Simulation summary

With GGA-PBEsol, we obtain for Mg2ZrAu (I4/mmm) an enthalpy of formation of -0.31 eV/atom.

Calculations on Co₇Ir (P6̄m2) with r²SCAN yield an enthalpy of formation of 0.00 eV/atom.

With GGA-PBEsol, we obtain for HfZr₅N₅ (C2/m) an enthalpy of formation of -1.84 eV/atom.

With r2SCAN+rVV10, we obtain for LiCdI₃ (C2/m) (remark: doubtful: it includes the strain energy of another functional's geometry) an enthalpy of formation of -1.16 eV/atom.

Calculations on FePt₄Pd₃ (I4/mmm) with DFT-LDA (remark: doubtful: it includes the strain energy of another functional's geometry) yield an enthalpy of formation of 0.04 eV/atom.

With HSE, we obtain for TiRhCoCd (F4̄3m) (remark: doubtful: it includes the strain energy of another functional's geometry) an enthalpy of formation of -0.24 eV/atom.

With r²SCAN, we obtain for Ni2HgGa (P42/mmc) an enthalpy of formation of -0.04 eV/atom.

Calculations on Al3NAs2 (P-3m1) with GGA-PBEsol yield an enthalpy of formation of -0.22 eV/atom.

With optB88-vdW, we obtain for SbCl₅ (P2₁/c) (remark: doubtful: it includes the strain energy of another functional's geometry) an enthalpy of formation of -0.84 eV/atom.

With DFT-LDA, we obtain for Zr₂Si (I4/mcm) (remark: doubtful: it includes the strain energy of another functional's geometry) an enthalpy of formation of -0.82 eV/atom. In the lab, it shows a formation enthalpy of -50 kcal/mol (CuAl2 type, 298 K).

With PET-MAD-S 1.6 (machine-learned potential), we obtain for Si₃GeC₄ (Cm) (ordered Cm structure with 38% unlike-atom pairs) an enthalpy of formation of -0.16 eV/atom.

Calculations on Cu₄AgGa (Cmmm) with r²SCAN yield an enthalpy of formation of 0.02 eV/atom.

With GGA-PBEsol, we obtain for CoAu2CuBi2 (C2/m) an enthalpy of formation of 0.10 eV/atom.

With SCAN+rVV10, we obtain for AlGaNAs (Pmm2) (remark: doubtful: it includes the strain energy of another functional's geometry) an enthalpy of formation of -0.46 eV/atom.

Calculations on Mg₂SiGeP₂As₂ (C2) (ordered C2 structure with 50% unlike-atom pairs) with MS1 (remark: doubtful: it includes the strain energy of another functional's geometry) yield an enthalpy of formation of -0.39 eV/atom.

With rev-vdW-DF2, we obtain for Ca₅Se₂I₆ (C2/m) an enthalpy of formation of -1.82 eV/atom.

With DFT-LDA, we obtain for Ni₄Sn₃Sb (C2/c) (remark: doubtful: it includes the strain energy of another functional's geometry) an enthalpy of formation of -0.23 eV/atom.

With SCAN, we obtain for PbSe2 (Fm-3m) (remark: doubtful: it includes the strain energy of another functional's geometry) an enthalpy of formation of 0.18 eV/atom.

With HSE, we obtain for Cd₃PbSe₂Te₂ (Fmm2) (remark: doubtful: it includes the strain energy of another functional's geometry) an enthalpy of formation of -0.56 eV/atom.

Calculations on SrLiP (P6₃/mmc) with GGA-PBEsol yield an enthalpy of formation of -1.00 eV/atom.

With HSE, we obtain for V7Cu (I4/mmm) an enthalpy of formation of 0.06 eV/atom.

With r²SCAN, we obtain for Y₂Cu₂Se (P6̄m2) an enthalpy of formation of -0.95 eV/atom.

With PET-OMAD-S (machine-learned potential), we obtain for Sn₂Cd₃Se₂Te₃ (Imm2) an enthalpy of formation of -0.34 eV/atom.

With WC, we obtain for Ni₂In (Fd3̄m) an enthalpy of formation of -0.03 eV/atom.

Calculations on Ga2In2Se3Te3 (P2/m) with DFT-LDA (remark: doubtful: it relaxed to a cell whose proportions differ from the given one's by over 8%) yield an enthalpy of formation of -0.31 eV/atom.

Calculations on GaB₂NSb₂ (P3m1) with HSE yield an enthalpy of formation of 0.18 eV/atom.

Calculations on RbK₂Cu₃As₂ (R3̄m) with PET-MAD-S 1.6 (machine-learned potential) yield an enthalpy of formation of -0.40 eV/atom.

With BEEF-vdW, we obtain for InGaSSe (P6₃mc) an enthalpy of formation of -0.55 eV/atom.

Calculations on MoPt₃Si₅ (P3m1) with GGA-PBEsol yield an enthalpy of formation of -0.37 eV/atom.

With DFT-LDA, we obtain for C14H14N4S4 (P-1) (remark: doubtful: it includes the strain energy of another functional's geometry) an enthalpy of formation of -0.01 eV/atom.

With r²SCAN, we obtain for HfPt₆Ge₆ (P6/mmm) an enthalpy of formation of -0.20 eV/atom.

Calculations on MgZnO₂ (Cm) with r²SCAN yield an enthalpy of formation of -2.30 eV/atom.